rev-vdW-DF2//r2SCAN+rVV10 gives the reaction Sn-O-H* + Hf(NMe2)4 → Sn-O-Hf(NMe2)3* + HNMe2 (next cycle's ligand exchange; following O-H* + SnCl4 → O-SnCl3* + HCl and then O-SnCl3* + H2O → O-SnCl2(OH)* + HCl and then O-SnCl2(OH)* + H2O → O-SnCl(OH)2* + HCl and then O-SnCl(OH)2* + H2O → O-Sn(OH)3* + HCl; the grafted Sn is bonded to one O and one OH of the surface) on α-cristobalite SiO2(101) with 4.9 single silanols per nm² (1.63 nm² cell) (remark: not checked against measurements) an energy of adsorption before reaction, with negative values for bound states of -2.23 eV.
RPBE//r2SCAN+rVV10 predicts that the reaction Si2H6(g) → SiH3* + SiH3* (dissociative adsorption; the two halves go to the two atoms of one dimer) at whichever two nearby dimer atoms give the lowest path (bare Si and bare Si) on clean Si(001)-2×1 with +1.5% in-plane biaxial strain (in-plane supercell area 2.44 nm²) (remark: not checked against measurements) has an energy of adsorption before reaction, with negative values for bound states of 0.04 eV and an E(product) − E(separated reactants) of -1.83 eV.
r2SCAN+rVV10 predicts that the reaction SiCl2(g) + CH3* → CH2(SiHCl2)* (insertion in a surface bond) at a surface C atom on otherwise H-covered 4H-SiC(000-1) (with an H-terminated C neighbour, 0.98 nm² supercell) (remark: not checked against measurements) has an energy of adsorption before reaction, with negative values for bound states of -0.36 eV and an E(product) − E(separated reactants) of -1.64 eV.
r2SCAN+rVV10 gives the reaction AsH3(g) → AsH2* + H* (dissociative adsorption) at the two atoms of one dimer (bare Ge and bare Ge) on clean Ge/Si(001)-(2×1) surface with three Ge layers on top (in-plane supercell area 2.36 nm²) (remark: not checked against measurements) an energy of adsorption before reaction, with negative values for bound states of -0.84 eV and an E(product) − E(separated reactants) of -1.73 eV.
RPBE//r2SCAN+rVV10 predicts that the etch step (*Ge)2(*GeH)GeF + HF(g) → (*Ge)(*GeH)GeF2 + *GeH (HF breaking the Ge-Ge back bond) on (100) germanium with a 2×1 dimer reconstruction and every dimer atom singly H-terminated (A_cell = 1.28 nm²) (remark: not checked against measurements) has an energy change on adsorption of the intact reactant (negative if bound) of -0.20 eV and an energy change on forming the product from the separated reactants of 0.43 eV.